a free-standing (110) film of 13 cation layers cut from anatase (I41/amd) TiO2, bare by one-shot HSE06 on r²SCAN+rVV10 orbitals and geometries (remark: not checked against measurements; these methods wrongly put other TiO2 phases below rutile) => formation energy from the bulk rutile polymorph (P42/mnm) 209.7 meV per cation, E_rel of the parent bulk (ref. bulk rutile, P42/mnm) -90.5 meV per cation